Calculations on the reaction Al-O + HCl → Al-Cl + H-O of one molecule with one Al-O bond in amorphous Al3O3N (at one 1.95 Å bond picked for a low transition state, with the attacked Al bonded to 4 O and 1 N, and the leaving O to 3 Al at angles of 109° and 138° to the bond, before the molecule comes) with r2SCAN+rVV10 (remark: a learned potential made the glass) yield a net charge on the attacked Al by Bader partitioning of 2.50 e and an atoms-in-molecules (AIM) net charge of the leaving oxygen of -1.67 e.